Simulation summary

With HSE, we obtain for ordered NbI3.5Cl0.5 (space group #9) a calculated minimum direct band gap of 1.29 eV.
Calculations on KFe2O4 (potassium iron oxide) (space group #2) with r²SCAN+U+rVV10 yield a calculated minimum direct band gap of 0.81 eV.